Calculated properties

MACE-MPA-0 (machine-learned potential) gives the (110) surface plane of tetragonal La3GaO (lanthanum gallium oxide) [P4/mmm] (8.0 Å slab) a surface energy of 0.68 J/m².